Simulation summary

According to r2SCAN meta-GGA, the (100) surface of AgCd2GaO4 (I-42m) (12.8 Å film) has a surface formation energy of 1.23 J/m^2.
At the PET-OMat-S (machine-learned potential) level, ordered AlP0.25As0.75 (11-20) (P3m1) (slab thickness = 9.9 Å) shows a surface formation energy of 0.66 J/m^2.
At the DFT (PBEsol) level, a molybdenum atom occupying a uranium lattice site in perovskite KO3U (on 1 of 7 sublattice sites) shows a cell length a of 4.227 angstrom, an average distance from the impurity site to the 6 nearest atoms of 2.047 angstrom and a change in cell volume per atom of -3.990 %.
According to PET-OMat-S (machine-learned potential), antifluorite dimagnesium germanide (111) (Fm-3m) (slab thickness = 14.7 Å) has a surface formation energy of 0.56 J/m^2.
At the r2SCAN+rVV10 level, a neutral selenium vacancy defect (site 2 of 3) in Se3TaTeW (Imm2) (24-atom simulation cell) shows an average displacement of first-nearest-neighbor atoms away from the defect site of -0.127 angstrom and a maximum change in position of a host atom of 0.174 angstrom.
At the optB86b-vdW level, MgRh6Si4 (P-6m2) shows a density of states within about 0.4 eV of the Fermi energy of 0.389 states/eV per atom.
At the HSE06 hybrid DFT level, C2N5Nb6Ta (P-6m2) shows a second-order elastic constant C33 of 860.0 GPa, a second-order elastic constant C44 of 187.1 GPa and a VRH Poisson's ratio of 0.229.
According to DFT-LDA, ordered InP0.125As0.375Sb0.5 (Pmm2) has an enthalpy of formation of -0.12 eV/atom.